Simulation summary

Within r2SCAN+rVV10, Sn(NMe2)4 adsorbed on bare CoSi2(111), ending in a Si-Co-Si trilayer (intact molecule, surface coverage 0.91 nm^-2) (remark: partly dissociated, with a bond stretched by over 18%; at best metastable, as a reacted form is lower in r2SCAN+rVV10) is found to have a minimum Sn-Si distance between adsorbate Sn and surface Si of 2.88 Å, a minimum Sn-Co distance between adsorbate Sn and surface Co of 2.60 Å, a minimum N-Si distance between adsorbate N and surface Si of 1.86 Å, a maximum adsorption-induced Sn–N bond length change of 0.429 Å, a maximum adsorption-induced C–N bond length change of 0.034 Å and a maximum adsorption-induced C–H bond length change of -0.012 Å. the aqueous cleavage of the Si-Ge bond of SiH2(OH)-GeH3 (a cluster model of SiGe) by water (3 further explicit waters, in pure water, associative path) was studied in ωB97M-V/C-PCM//B3LYP-D4 (remark: this method missed its lab check; in ωB97M-V/SMD it lies below a neighboring minimum, so is no barrier from that side), where its G_rel of the 1st TS (Si–O formation with 2-fold H transfer, 25 °C, separated reactants as reference) equals 84.8 kJ mol⁻¹ and its G_rel(TS2) at 25 °C (Si–Ge bond rupture, isolated reactants = 0) equals 88.0 kJ mol⁻¹. Within r2SCAN on r2SCAN+rVV10 geometries, an unsupported (100) nanosheet comprising 6 cationic layers of orthorhombic Pbcn-Hf0.5Zr0.5O2 (4.9 x 5.7 x 5.2 Å reference cell for hkl, interleaved Hf and Zr planes, top and bottom surfaces each with 1 H2O adsorbed per 30 Å² cell) (remark: the same calculation in r2SCAN+rVV10 missed its lab check) is found to have a surface energy σ (mean of both faces, relative to the crystal and free H2O at 0 K) of 0.92 J m⁻² and a binding energy per adsorbed H2O relative to the pristine film (negative for favorable binding) of -2.056 eV. MoCl5 adsorbed on a full inhibitor layer of aniline (bound by aniline → C6H6N* + H*; 1.7 per nm²) on bare amorphous HfO2 (1.19 nm² cell) was studied in transition-state theory on rev-vdW-DF2//r2SCAN+rVV10 (remark: not checked against measurements; one patch of a glass that a learned potential made; with estimated vibrations), where its Arrhenius activation energy of molecular desorption at 400 °C equals 2.13 eV, its log10 of the rate coefficient for molecular desorption in s⁻¹ at 250 °C equals -1.7, its log10 of the rate coefficient for molecular desorption in s⁻¹ at 400 °C equals 2.9 and its log10 of the rate coefficient for molecular desorption in s⁻¹ at 550 °C equals 5.8.